* cubic RbKNaSb (F-43m): DFT (PBEsol) mean atomic volume 33.7 A^3/atom
* monoclinic Au2SiS3 (Cc): vdW-DF3-opt1 average electron effective mass 0.39 m₀
* tetragonal Sc4AsS4 (I4/m): HISS+SOC calculated band gap E_g 0.00 eV
* RbAuF6 (R-3): r2SCAN+D3(BJ)-ATM static k value 4.4
* PdNi2Sn4 (R-3m): r2SCAN meta-GGA formation energy -0.26 eV per atom
* monoclinic Na4GaI3Cl2 (Cm): r2SCAN+rVV10 calculated band gap E_g 3.66 eV
* tetragonal Pt2Cu5Ni (I4/mmm), -1% equibiaxial strain in (100): r2SCAN+SOC mean atomic volume 12.2 A^3/atom
* orthorhombic Al5N4P (Imm2): r2SCAN+SOC mean atomic volume 12.0 A^3/atom
* trigonal TlMgYCl6 (P312): r2SCAN meta-GGA formation energy -2.17 eV per atom
* orthorhombic SnGeSi2O8 (Cmmm): r2SCAN meta-GGA polycrystalline transverse sound velocity 5.315 km/s, Θ_D (elastic) 838.3 K
* tetragonal Zr2TiAu (P4/mmm), -0.8% equibiaxial strain in (100): EAM (force field) mean atomic volume 20.8 A^3/atom
* tetragonal InGa2AlAs4 (I-42m): r2SCAN meta-GGA (remark: without LO-TO splitting) highest-frequency Γ mode without LO–TO splitting 366 cm^-1